DFT results

When SiC (4H, P63mc) is measured, the band gap is 3.28 eV (p-type). SiC (Pbam) was studied in DD-RSH-CAM, where its computed VBM–CBM gap equals 3.61 eV.
Li$_{2}$Sc$_{2}$O (Fd-3m) was studied in r2SCAN+rVV10, where its shear modulus μ equals 16 GPa and its elastic modulus (E) equals 44 GPa.
Within r2SCAN, VSiO$_{4}$ (Cmcm) is found to have a net magnetic moment μ of 0.00 μB per atom.
Within r2SCAN, ReOsB$_{4}$ (Pmm2) is found to have a computed VBM–CBM gap of 0.00 eV.
The (111) face of SnSb$_{2}$Te$_{4}$ (P2/m) was studied in r2SCAN+rVV10, where its surface energy γ equals 0.32 J/m2.
In the lab, WB (α, tetragonal Bg α-MoB-type, I41/amd) shows a formation enthalpy of -63 kJ/mol (298 K). WB (P-6m2) was studied in r2SCAN, where its ΔH$_{f}$ equals 0.13 eV atom⁻¹.
ordered inverse spinel Mg$_{2}$SnO$_{4}$ (P4$_{1}$22) (start: r²SCAN, carriers: electrons) was studied in G₀W₀@r2SCAN, with spin-orbit coupling where it matters, at 300 K, where its G0W0 electron density-of-states effective mass equals 0.33 mₑ.
Within r2SCAN, MgAl$_{3}$GeN$_{5}$ (C222$_{1}$) is found to have a density of 3.78 g/cc, a signed distance to the hull of all other phases (positive above) of 44 meV/atom and a cohesive energy of the solid of 5.26 eV atom⁻¹.
MgCd$_{4}$S$_{5}$ (I-4) was studied in Boltzmann equation in r2SCAN+rVV10, where its ratio of coherence conductivity κ$_{c}$ to total lattice thermal conductivity κ$_{L}$ at room temperature (BTE with the r2SCAN functional) equals 1.43 %, its anisotropy factor κ$_{lat}$(max)/κ$_{lat}$(min) at room temperature from the BTE with the r2SCAN meta-GGA equals 1.26, its r2SCAN BTE phonon thermal conductivity κ$_{ph}$ in the direction of poorest heat conduction at room temperature equals 5.81 W/(m K), its mode-averaged phonon linewidth normalized by frequency at room temperature in r2SCAN with van der Waals corrections equals 1.2 % and its directionally averaged lattice thermal conductivity κ$_{L}$ at room temperature from the r2SCAN phonon BTE equals 6.81 W/(m K).
V2Fe3Ge3 (P-31m) was studied in r2SCAN, where its ΔH$_{f}$ equals -0.09 eV atom⁻¹.
LiIn$_{5}$S$_{8}$ (F-43m) was studied in HSE06, where its computed VBM–CBM gap equals 1.64 eV.
Li$_{2}$Be$_{2}$S$_{3}$ (R-3m) was studied in r2SCAN with the gap of HSE06, with independent particles, where its maximum principal long-wavelength index of refraction equals 2.21 and its single-oscillator energy E$_{0}$ equals 7.1 eV.